Calculated properties

Within r2SCAN+rVV10, a surface O atom (bonded to 2 Hf, and to Hf of the adsorbate; 0.7 Å below the adsorbate-free surface's top heavy atom) beside the adsorbed product of the step O-H* + O-Hf(NEt2)3* → (O)2Hf(NEt2)2* + HNEt2 (earlier: Hf(NEt2)4 binds at O-H and loses NEt2 as HNEt2) on hydroxylated monoclinic HfO₂ (1̄11) facet with 2.3 terminal OH and 2.3 μ-OH groups per nm² (areal coverage of 0.76 per square nanometer) (remark: the product may have lower forms) is found to have a d_min(O–Hf) of 2.02 angstrom, a maximum O–Hf bond length of 2.15 angstrom and a bond length between surface O and adsorbate Hf of 2.06 angstrom.